Calculated properties

With RPBE on r2SCAN geometries, we obtain for Ga migration by the vacancy mechanism in AuAl2 (space group Fm-3m) (on Al's site, paired with a vacancy of Al) (remark: the same calculation in r2SCAN missed its lab check) a diffusion activation energy at constant vacancy concentration of 0.78 eV.
With RPBE on r2SCAN geometries, we obtain for Mo migration by the vacancy mechanism in Ti3SiC2 (space group P63/mmc) (on Si's site, paired with a vacancy of Si) (remark: the same calculation in r2SCAN missed its lab check) a diffusion activation energy at constant vacancy concentration of 0.95 eV.